First-principles data

Crystal  Symmetry  Method  Result  expt.
rhombohedral CsF<sub>6</sub>Nb  #148  PBE0  calculated minimum direct energy gap 8.57 eV; density 3.49 g/cc; formation energy ΔE<sub>cp</sub> relative to the most competing phases -42 meV/atom  -
rhombohedral Fe<sub>5</sub>O<sub>8</sub>  #166  r²SCAN  largest atomic magnetic moment 3.56 μ_B; magnetization 0.33 T; absolute spin polarisation at the Fermi level 100 %; E(lowest non-FM order) − E(FM) -405 meV per magnetic atom  -
monoclinic CrLiO<sub>8</sub>V<sub>6</sub>  #10  r²SCAN+U  magnetic moment 0.2 Bohr magnetons per atom  -
orthorhombic B<sub>7</sub>La<sub>2</sub>Si  #26  r²SCAN  formation energy per atom -0.6 eV atom⁻¹  -
Al2W3O12  R32  GGA-PBE  V/N 16 Å³/atom  -
monoclinic Ba<sub>2</sub>CaO<sub>6</sub>Pu  #14  r²SCAN  formation energy per atom -3.1 eV atom⁻¹  Ba2CaO6Pu (phase not stated): formation enthalpy -3.1793 eV/atom (single crystal, 298.15 K)
hexagonal CsLuO<sub>2</sub>  #194  the Bethe-Salpeter equation (on r²SCAN's bands)  Bethe-Salpeter binding energy E<sub>b</sub> of the first singlet exciton 0.366 eV; energy offset ΔE of the lowest optically bright exciton from the lowest singlet state 8 meV; energy difference ΔE between the first non-dark singlet state and the lowest singlet state 8 meV; total oscillator strength f<sub>tot</sub> of the first bright exciton 0.53 per nm³; polarization-maximized oscillator strength of the lowest bright excitonic transition 1.6 per nm³  -
monoclinic Ni<sub>3</sub>O<sub>6</sub>Sr  #12  r²SCAN  density 4.96 g/cc; formation energy ΔE<sub>cp</sub> relative to the most competing phases 19 meV/atom; cohesive energy (E<sub>coh</sub>) 4.78 eV atom⁻¹  -